First-principles data

LAK on r2SCAN geometries run on amorphous InGaZnO4, O atom (bonded to 2 In, 1 Ga and 1 Zn; 3.57 Å from the defect) at interstitial H (charge +1; as a hydroxyl; nearest metals Ga at 2.4 Å, Ga at 2.7 Å, Zn at 2.7 Å, Ga at 2.8 Å and Ga at 3.2 Å) (remark: such values missed their lab check; a learned potential made the glass; includes a lasting rearrangement of the glass) finished: ¹⁷O quadrupole coupling constant (C_Q) = -2.80 MHz